First-principles data

AgCuGa2O4 [P-6m2], at 3 GPa
functional: hybrid DFT (HSE06)
remark: without LO-TO splitting
ω_max(Γ): 761 1/cm

Nb2Pt [I4/mcm], -1.6% biaxial strain in the (001) plane
functional: DFT (PBEsol)
remark: without LO-TO splitting
ω_max(Γ): 264 1/cm